LaNa3O3 (space group P-31m) by HSE06 → calculated smallest direct gap 4.33 eV
CuAlSeS (space group I212121) by HSE06 → calculated smallest direct gap 2.63 eV